Simulation summary

compound  system  method  remark  result
star-C4 adsorbed on Si-terminated TaSi2(10-12)  star-C4: three bare carbon atoms around a fourth  rev-vdW-DF2  -  net Bader charge on the adsorbate -4.57 e; work function change on adsorption (one adsorbate per 1.53 nm²) -0.01 eV; highest harmonic wavenumber of the adsorbate 1226 cm-1
adsorbed TaCl<sub>5</sub> on β-Si<sub>3</sub>N<sub>4</sub>(0001) terminated with 6.0 F plus 6.0 NH per nm²  molecular adsorption, coverage 0.67 nm⁻²  r2SCAN+rVV10  -  net Bader charge on the adsorbate 0.02 e; vacuum level shift on adsorption 0.12 eV
OH adsorbed on Si(111), with one Cl on each top Si atom  coverage 0.87 per nm², intact  r2SCAN+rVV10  some Bader basins are ill defined  net Bader charge on the adsorbate -0.93 e
adsorbed NH<sub>3</sub> on Mo(110) with preadsorbed O at 8.0 atoms/nm²  simulation cell of 1.12 nm² in the surface plane  rev-vdW-DF2  -  net Bader charge on the adsorbate 0.14 e; work function change on adsorption -0.82 eV; highest harmonic wavenumber of the adsorbate 3449 cm-1
CH<sub>2</sub>C(O)CHCCHCH adsorbed on the Rh (111) facet  -  rev-vdW-DF2  -  net Bader charge on the adsorbate -0.83 e; work function change on adsorption (one adsorbate per 1.01 nm²) -0.64 eV; highest harmonic wavenumber of the adsorbate 3067 cm-1
SiHCl2 adsorbed on Si-terminated tetragonal MoSi2(112) precovered with 4.0 N(CH3)2 per nm²  simulation cell of 1.24 nm² in the surface plane  rev-vdW-DF2  -  net Bader charge on the adsorbate -0.32 e; work function change on adsorption 0.36 eV; highest harmonic wavenumber of the adsorbate 2203 cm-1
SiH<sub>2</sub>I<sub>2</sub> on amorphous SiO<sub>2</sub> with 4.1 OH/nm²  molecular adsorption, coverage 0.69 nm⁻²  r2SCAN+rVV10  one small patch, and a learned potential made the glass; the surface is metastable, as it has a lower form  net Bader charge on the adsorbate 0.09 e; vacuum level shift on adsorption 0.07 eV
MoO<sub>2</sub>(NH<sub>3</sub>)Cl<sub>2</sub> adsorbed on the Mo/N-terminated (001) surface of β-Mo<sub>2</sub>N  -  rev-vdW-DF2  -  net Bader charge on the adsorbate -1.42 e; work function change on adsorption (one adsorbate per 1.08 nm²) -0.63 eV; highest harmonic wavenumber of the adsorbate 3483 cm-1
HfCp2Me2 adsorbed on Si0.5Ge0.5(100)-(2×1), with one H on each dimer atom  molecular adsorption, coverage 0.82 nm⁻²  r2SCAN+rVV10  one random arrangement of the alloy  net Bader charge on the adsorbate -0.02 e; vacuum level shift on adsorption -0.15 eV
CH<sub>3</sub>CH(CH<sub>2</sub>)NCHCNC(CH<sub>2</sub>)CH<sub>2</sub> adsorbed on the Ni (111) facet  -  rev-vdW-DF2  -  net Bader charge on the adsorbate -1.18 e; work function change on adsorption (one adsorbate per 1.32 nm²) -0.90 eV; highest harmonic wavenumber of the adsorbate 3077 cm-1
Ta(C<sub>2</sub>H<sub>4</sub>)Cl<sub>4</sub> adsorbate on Al<sub>3</sub>Ta(110), Al-terminated  -  rev-vdW-DF2  -  net Bader charge on the adsorbate -2.02 e; work function change on adsorption (one adsorbate per 1.4 nm²) 0.90 eV; highest harmonic wavenumber of the adsorbate 3062 cm-1
ClF3 adsorbed on bare rutile TiO2(110)  coverage 0.87 per nm², intact  r2SCAN+rVV10  at best metastable, as a reacted form is lower in r2SCAN+rVV10  net Bader charge on the adsorbate -0.08 e; vacuum level shift on adsorption -0.17 eV